Crystal & Case & Theory & Remark & Result \\
\hline
wurtzite GaN doped with 8.33% B on the cation sites & (0001) film at +2% biaxial strain, one quasi-random Ga44B4N48 cell & r2SCAN+rVV10 & - & average Bader charge of Ga 1.66 e; average Bader charge of B 2.18 e; average Bader charge of N -1.70 e \\
wurtzite ZnO(10$\bar{1}$0) slab with 4.5 hydrogen atoms adsorbed per square nanometer of its initially bare face & 1.34 nm² cell & r2SCAN+rVV10 & from a provisional projection & ICOHP_avg,before of retained O–Zn back bonds for surface O that ends up bonded to 1 added H -2.56 eV; post-modification mean ICOHP of surviving back bonds to Zn at surface O bonded to 1 added H -1.57 eV \\
SiMe3(NHSiMe3) adsorbed on Ru(0001), with a quarter layer of O in hcp hollows (2×2) & coverage 0.99 per nm², intact & rev-vdW-DF2 & - & min. d(H–Ru), adsorbate H to surface Ru 2.04 Å \\
4H-SiC & cadmium substituting for silicon, 4H polytype, hexagonal (h) Si site, charge -2, no free-carrier scattering, 1e20 defects/cm³ & HSE06 (partly with r2SCAN force constants) + T-matrix and Boltzmann transport & the same calculation in r2SCAN missed its lab check on dopants that give free carriers; from a small supercell, whose images affect the defect strongly & mean inverse phonon lifetime at 2 THz from the defect mass difference alone 0.82 ns⁻¹; mean inverse phonon lifetime at 3 THz from the defect mass difference alone 6.2 ns⁻¹; mean inverse phonon lifetime at 4 THz from the defect mass difference alone 40 ns⁻¹; mean inverse phonon lifetime at 6 THz from the defect mass difference alone 350 ns⁻¹; mean inverse phonon lifetime at 8 THz from the defect mass difference alone 82 ns⁻¹; mean inverse phonon lifetime at 12 THz from the defect mass difference alone 65 ns⁻¹ \\